Calculated properties

We ran r2SCAN+D3(BJ) on Hf1 S2 Te2 Zr1 (C2/m) and found that its density of states within about 0.2 eV of the Fermi level is 0.104 states/eV per atom.

We ran HSE12s on a thin film exposing the (100) face of Ge1 Pt2 Sr1 Zn1 (thickness: approx. 9 Å, indexing: ordered cell) (remark: doubtful) and found that its density of states within about 0.2 eV of the Fermi level is 0.343 states/eV per atom.

We ran PBEsol+D3(BJ) on orthorhombic copper cadmium germanium selenide(010) (13.7-Å-thick slab) and found that its electron affinity is 4.6 eV.

When P substituting for O (3-fold site) in Mg3V2O8 (R-3m) (1 in 32) is calculated with DFT (LDA) (remark: doubtful: it includes the strain energy of another functional's geometry), the substitution energy is 6.7 eV.